{"formula": "hexagonal Fe6Si6Y (10-11) surface", "sg": "P6/mmm", "case": "d_slab = 7.4 Å", "xc": "r2SCAN", "mean NN distance [angstrom]": 2.438, "geometric slab thickness excluding atomic radii [angstrom]": 6.402, "minimum distance between any two atoms [angstrom]": 2.365}
{"formula": "Ti2RhC", "sg": "R-3m", "case": "S substituting for C, 1 in 7", "xc": "vdW-DF3-opt2", "D(E) averaged from about 0.4 eV below to about 0.4 eV above EF [states/eV per atom]": 0.664}
{"formula": "Mg3Ag2Ga4Al2", "sg": "P-3m1", "case": "(10-10) surface, 7.6 Å film", "xc": "MACE-MPA-0 (machine-learned potential)", "γ_surf [J/m²]": 0.8}
{"formula": "tetragonal CuTa5W4", "sg": "P4/mmm", "xc": "EAM (force field)", "Voigt–Reuss–Hill shear modulus [GPa]": 89.78, "E_Hill [GPa]": 235.1, "C11 [GPa]": 305.3, "C12 [GPa]": 164.7, "C13 [GPa]": 158.6, "C33 [GPa]": 279.7}